Computed values

| crystal | space group | case | method | remark | result |
|---|---|---|---|---|---|
| aqueous cleavage of the Si-O bond of Si(OH)3-OPO(OH)2 (a cluster model of phosphosilicate glass) by F⁻ with NH4⁺ | - | 3 additional explicit water molecules, 1 M preassociated etchant, associative pathway | ωB97M-V/C-PCM//B3LYP-D4 | this method missed its lab check | Gibbs free energy of the reactant complex relative to the separated reactants at 25 °C -27.2 kJ/mol; G(TS1) − G(separated reactants) for Si–F formation at 25 °C 5.6 kJ/mol; G_rel of the intermediate (adduct, 25 °C, separated reactants as reference) -44.5 kJ/mol; Gibbs free energy change ΔG on going from the separated reactants to the second TS (Si–O scission) at 25 °C -26.6 kJ/mol; ΔG(separated reactants → product complex) at 25 °C -47.6 kJ/mol |
| hydroxylated α-Al2O3(0001), with 15.3 bridging OH per nm² | - | band of the symmetric Si-O stretch of O bonded to C and Si (mixed with the skeletal bend at Si bonded to C and three O; the higher in wavenumber of 2 such; one mode per cell) at the reacting site after the step O-H* + SiPh(OMe)3 → O-SiPh(OMe)2* + MeOH, 1.4 nm² cell | r2SCAN+rVV10 | such values missed their lab check in r2SCAN+rVV10; the product may have lower forms | band position (harmonic approximation) 742 cm^-1; harmonic vibrational frequency upon H-to-D isotopic substitution 710 cm^-1 |
| O2* → 2 O* on Ir(211) with 1.6 nm⁻² of preadsorbed hexafluoroacetylacetonate | - | 1.82 nm² cell, hfac: hexafluoroacetylacetonate | RPBE//rev-vdW-DF2 | any barrier to entering the layer is left out | transition-state level on the energy profile, with the gas-phase reactant as zero -2.23 eV |
| aqueous oxidation of the Si-Si bond of SiH2-SiH2 in the ring SiH2(SiH2)4 (a cluster model of amorphous silicon) by peracetic acid | - | 3 additional explicit water molecules, 1 M etchant, stepwise oxidation | ωB97M-V/SMD//B3LYP-D4 | this method missed its lab check | gas-phase electronic contribution to ΔG‡ at 25 °C 109.7 kJ/mol; ΔΔG‡_solv (continuum model, 25 °C) -56.4 kJ/mol; ZPE contribution to ΔG‡ at 25 °C -0.7 kJ/mol; thermal enthalpy part of the Gibbs energy barrier at 25 °C 1.9 kJ/mol; entropic contribution (−TΔS‡) to the Gibbs free energy of activation at 25 °C 50.7 kJ/mol |
| α-cristobalite SiO2(101) slab with 4.9 single Si–OH groups per square nanometer of surface | - | reaction O-Mg(C5H5)* + N2H4 → O-Mg(NHNH2)* + CpH (co-reactant's ligand exchange; following O-H* + MgCp2 → O-Mg(C5H5)* + CpH; the grafted Mg is bonded to one O and one OH of the surface), calculated in a cell of 1.63 square nanometers | HSE06-D3(BJ)//r2SCAN+rVV10 | not checked against measurements | reactant E_ad (negative for exothermic adsorption) -1.06 eV; reaction energy from separated reactants to separated products at the most favorable site found 1.20 eV |
| platinum dialuminide | Fm-3m | Ti diffusion by exchange with a vacancy, substitutional on the Al site, paired with V_Al | PBEsol on r2SCAN geometries | not checked against measurements; activation energies built on it missed their lab check | 3D migration barrier 1.10 eV; energy of the highest solute–vacancy exchange transition state above the lowest-energy solute–vacancy pair 0.98 eV |
| F_O in amorphous In-Zn oxide (In:Zn = 5:1) | - | oxygen site, original nearest neighbors: Zn 1.90 Å, In 2.09 Å, In 2.22 Å | r2SCAN | a learned potential made the glass; not checked against measurements; one site in one model | Fermi level, counted upwards from the conduction band minimum, at which the ion takes two electrons and parts into a neutral O vacancy and a distant ion (charge +1) 1.87 eV |
| the reaction SiCl2OC(CH3)(CHC(CH3)(O))* → acac* + SiCl2* on Sc/Si-terminated ScSi(010) (axes c < a < b) | - | acac: acetylacetonate | harmonic transition-state theory on RPBE//rev-vdW-DF2 | the barrier may be too low, as DFT didn't follow the whole path | log₁₀ of the forward rate constant k_f (s⁻¹) at 200 °C 6.3; log₁₀ of the forward rate constant k_f (s⁻¹) at 300 °C 7.6; log₁₀ of the forward rate constant k_f (s⁻¹) at 400 °C 8.5; log10 of the reverse rate constant in s⁻¹ at 300 °C, per site at unit coverages 1.0 |
| H-decorated •Ge≡Ge_3 center in the near-interface region of a GeO2/Ge(001) stack | - | 1.5 angstroms inside the germanium from interface 2 | r2SCAN | one site in one model; a lower structure may be missing; not checked against measurements | energy required to remove the H atom to a free neutral atom at fixed defect charge 0 3.10 eV; E_bind (isolated H atom reference, E_F = E_VBM(Ge), > 0 if bound) 2.93 eV; H detachment energy to a free atom (electron chemical potential at Ge midgap, positive if bound) 2.80 eV; E_b vs. free H atom (E_F = E_C of Ge, positive if bound) 2.67 eV |
| YAG garnet | - | Pd substituting for Al (PdAl), at the 16a Wyckoff position, CN = 6 (O), d_avg = 1.92 Å, Δμ_i = 0 for all exchanged species, referenced to the pure elements | r2SCAN with HSE06 band edges | not checked against measurements | defect formation energy at mid-gap 8.13 eV; stable charge state q at midgap E_F 0.00 e |
| gallium arsenide | F-43m | ordered substitutional alloy with Sb occupying 1/8 of the As sites, F-43m Ga8As7Sb cell, zero net charge, [111] tensile loading, transverse and shear stresses relaxed | r2SCAN | - | volume strain ε_V in tension at ε = 15% 11.9 %; volume strain ε_V in tension at ε = 16.2% 13.1 %; volume strain ε_V in tension at ε = 17.5% 14.3 % |
| bixbyite indium oxide | - | vanadium substituting for In, charge +1, spin 1/2, on the In site with 6 O at a mean 2.19 Å, about C2 symmetry, nucleus: O with 1 V at 1.88 Å and 3 In at 2.26 to 2.38 Å, 1.88 Å from the atom with the most spin, mean of 2 alike | HSE06 | - | spin-up minus spin-down p occupation in the atom's PAW sphere -0.029 electrons |
| hydroxylated hexagonal La2O3(0001), with 10.0 OH per nm² | - | O atom (in C4H13N2OTi; bonded to H and Ti; accepting an H bond from O) of the adsorbed product of the step O-Ti(NMe2)3* + H2O → O-Ti(NMe2)2(OH)* + HNMe2 (earlier: Ti(NMe2)4 binds at O-H and loses NMe2 as HNMe2), coverage 0.83 per nm² | HSE06 ΔSCF on r2SCAN+rVV10 geometries | its lab check passed, but had no case like this; one of several forms of this termination; the surface is metastable, as it has a lower form; the substrate's O line converged slowly; the product may have lower forms; a little less sure, as it converged slowly | O 1s binding energy shift relative to the substrate peak 2.89 eV |
| gas-phase silyl group transfer between HfI4 and SiH2Cl2 producing Hf(SiHCl2)I3 and HI | - | - | transition-state theory with Eckart tunneling on CCSD(T)//ωB97X-D3(BJ) | not checked against measurements; its basis overbinds saddles with such heavy atoms, so the barrier is probably too low | log10 of the high-pressure-limit rate constant (cm³ molecule⁻¹ s⁻¹) at 100 °C -39.4; log10 of the high-pressure-limit rate constant (cm³ molecule⁻¹ s⁻¹) at 200 °C -34.0; log10 of the high-pressure-limit rate constant (cm³ molecule⁻¹ s⁻¹) at 300 °C -30.5; log10 of the high-pressure-limit rate constant (cm³ molecule⁻¹ s⁻¹) at 400 °C -28.1 |
| HfZrO4 | Pc | Sr on Hf's site next to W on Hf's site, polar orthorhombic phase, Hf and Zr in alternate (001) planes, charge -2, spin 1, about C1 symmetry, nucleus: O with 1 Zr at 1.97 Å, 1 W at 2.00 Å and 1 Sr at 2.26 Å, 2.0 Å from the atom with the most spin | PBEsol on HSE06 geometries | - | isotropic hyperfine interaction with the oxygen-17 nucleus 0.44 MHz; anisotropic ¹⁷O hyperfine coupling constant b (A∥ = a + 2b) -2.73 MHz; ¹⁷O quadrupolar coupling constant C_Q -2.52 MHz; local spin population from Voronoi analysis 0.091 electrons |
| B1 magnesium oxide | - | B substituting for Mg (BMg), net spin moment: 1 μB for charge 0, 0 μB for charge -1 | r2SCAN | such energies were too low in their lab check | vertical photoionisation energy for electron release from charge state -1 2.92 eV; vertical optical emission energy, defect to valence band, charge -1 before capture 2.77 eV |
| 3C-silicon carbide | F-43m | complex formed by a missing Si atom and the H interstitial (V(Si)–H(i)), 3C polytype, charge -1, C3v symmetry, local vibrational mode: the 2nd highest of 2, a bend or wag of H across its bond to C, 2-fold degenerate | r2SCAN | - | fractional contribution of the defect's hydrogen atom to the kinetic energy of the mode 0.71; mode KE fraction on one C (1.10 Å from defect H) 0.23 |
| bare anatase TiO2(101) | - | reaction NH3 → NH2* + H* (dissociative adsorption), calculated in a cell of 1.16 square nanometers | rev-vdW-DF2//r2SCAN+rVV10 | r2SCAN+rVV10 missed its lab check on barriers | activation energy from the adsorbed state 1.21 eV; ΔE‡ relative to separated reactants 0.04 eV; reverse barrier 0.00 eV |
| bulk crystalline gallium acetylacetonate [Ga(acac)3] | - | hypothetical P21/c molecular crystal with 4 formula units in the primitive cell, packing taken from the Al analog | rev-vdW-DF2 | this method missed its lab check on differences between like compounds; melting and decomposition are ignored; this method overstates metal-organics' vapor pressures, on average over tenfold; a very soft mode may overstate the entropy and pressure; this functional's sublimation energies depend on the pseudopotentials | log10 vapour pressure (Pa) at 75 °C -0.2 |
| otherwise H-passivated Ge(001)-2×1 surface | - | reaction Al(CH3)3(g) → Al(CH3)2* + CH3* (dissociative adsorption) at the two atoms of one dimer (bare Ge and bare Ge), cell cross-section 2.56 nm² parallel to the surface | r2SCAN+rVV10 | - | zero-point energy correction to the adsorption energy before reaction 0.04 eV; change in the product's energy relative to the separated reactants on including ZPE 0.09 eV |
| the gas-phase reaction Hf(CH3O)(MeCp)2(CH3) + SiH3NHSiH3 → Hf(N(SiH3)2)(CH3O)(MeCp)2 + CH4 | - | second reactant: a molecular model of an imide bridge; surface modeled: silicon nitride | ωB97M-V//ωB97X-D3(BJ) | not checked against measurements | singlet TS enthalpy relative to isolated reactants (T = 298 K) 70.7 kJ/mol |
| In-Ga-Zn oxide (amorphous, 1:3:2 metal atomic ratio) | - | Zn atom (bonded to 4 O; 3.62 Å from the defect) at an O vacancy holding two H (charge 0; as two H on metals; the missing O was bonded to 2 Ga and 2 Zn; nearest metals Zn at 1.9 Å, Ga at 2.0 Å, Ga at 2.1 Å, Zn at 2.4 Å and Zn at 3.4 Å) | r2SCAN | such values missed their lab check; a learned potential made the glass | zinc-67 quadrupolar coupling C_Q 24.5 MHz; η_Q 0.85 |
| amorphous gallium-zinc oxide (1:5 Ga:Zn) | - | O atom (bonded to 1 Ga and 3 Zn; 3.66 Å from the defect) at interstitial H (charge -1; as a hydroxyl; nearest metals Zn at 2.5 Å, Zn at 2.5 Å, Zn at 2.6 Å, Zn at 2.6 Å and Zn at 2.9 Å) | HSE06 on r2SCAN geometries | such values missed their lab check; a learned potential made the glass; it may ionize in a larger cell; metals trap two of the electrons, and in HSE06 such forms are almost never as stable as charge +1; includes a lasting rearrangement of the glass | C_Q(¹⁷O) -2.61 MHz |
| monoclinic zirconia | - | Cr substituting for Zr (CrZr), charge 0, spin 1, about C1 symmetry, nucleus: Cr with 6 O at 1.79 to 2.33 Å, part of the defect and with the most spin | HSE06 | not checked against measurements | C_Q(⁵³Cr) 20.8 MHz; quadrupolar asymmetry parameter η_Q 0.89 |
| Al-terminated NiAl(100) surface with one Al atom at 2.9 Å depth replaced by Ta | - | - | r2SCAN+rVV10 on rescaled rev-vdW-DF2 geometries | the same calculation in rev-vdW-DF2 missed its lab check on pure metals; the clean slab may be magnetic | E_sub (Ta replacing Al, solid Ta and Al as references) 1.46 eV |
| amorphous Ga2O3 | - | O atom (bonded to 3 Ga; 2.63 Å from the defect) at an O vacancy holding one H (charge +1; as H on metal; the missing O was bonded to 3 Ga; nearest metals Ga at 1.6 Å, Ga at 2.8 Å, Ga at 3.0 Å, Ga at 3.1 Å and Ga at 3.3 Å) | HSE06 on r2SCAN geometries | such values missed their lab check; a learned potential made the glass | C_Q(¹⁷O) 5.47 MHz |
| clean Ta-terminated θ-TaN(0001) | - | ordered monolayer of the thiol C12H26S (R-SH → RS* + ½ H2, R = dodecyl), 2-molecule cell, 5.38 molecules/nm² | BEEF-vdW on rev-vdW-DF2 geometries | not checked against measurements; the uncoated surface has a lower, rebuilt form | energy of reaction per attached molecule starting from the unfunctionalised substrate and the gas (negative if downhill) -2.90 eV |
| chlorine interstitial (Cl_i) in a-In-Ga-Zn-O with In:Ga:Zn = 5:1:6 | - | - | r2SCAN | a learned potential made the glass; not checked against measurements; a lower hop is often missed; one hop doesn't show how mobile it is | σ over sites of the minimum single-hop migration barrier, Cl at q = -1 0.56 eV |
| β-Si3N4(0001) with 6.0 NH2/nm² and 6.0 NH/nm² | - | gain peak (mostly the bend of NH bonded to two Si; the lower in wavenumber of 2 such) in the infrared difference spectrum (after less before, reacting groups only, field normal to the surface, 20 cm-1 line width) of the step Ru(chd)(CO)3 → Ru(chd)(CO)2* + CO (chd = 1,3-cyclohexadiene), cell covering 1.5 square nanometres | r2SCAN+rVV10 | not checked against measurements; the product may have lower forms | IR intensity gained per cell (single-line equivalent at equal height) 14 km/mol |
| rutile tin dioxide | P4_2/mnm | Mo substituting for Sn (MoSn), lowest-energy configuration for each charge state | DD-r2SCAN | not checked against measurements | E(+/2+) - E_VBM 1.61 eV; pressure coefficient of the (+2/+1) transition level relative to the valence band maximum 1 meV/GPa; rate of change with pressure of E_C − E_T for the (+2/+1) level 53 meV/GPa |
| neutral complex [Pd(C2H3O2)2(H2O)2] in water | - | square planar, singlet, ligand bound by 2 carboxyl O; ligand, in any protonation state: acetate | B3LYP-D4/C-PCM with no outer waters | - | length of the O–H bond to the most positive H atom 0.973 angstrom; zero-point vibrational energy 400.9 kJ/mol; coordination number of palladium 4 |
| In-Ga-Zn oxide (amorphous, 5:1:3 metal atomic ratio) | - | O atom (bonded to 3 In and 1 Zn; 3.83 Å from the defect) at interstitial H (charge +1; as a hydroxyl; nearest metals Zn at 2.4 Å, Zn at 2.5 Å, Zn at 2.5 Å, In at 2.6 Å and In at 2.7 Å) | HSE06 on r2SCAN geometries | such values missed their lab check; a learned potential made the glass; the structure isn't a minimum in HSE06; includes a lasting rearrangement of the glass | C_Q(¹⁷O) 1.18 MHz |